[DD-PBE0 on HSE06 geometries] zinc-blende GaAs (F-43m), interstitial Fe, charge +1, spin 3/2, about C3v symmetry, nucleus: As with 4 Ga at 2.47 to 2.53 Å and 1 Fe at 2.78 Å, 2.78 Å from the atom with the most spin, mean of 3 alike: CQ(⁷⁵As) = 23.5 MHz, net spin within the atom's Voronoi cell = 0.023 electrons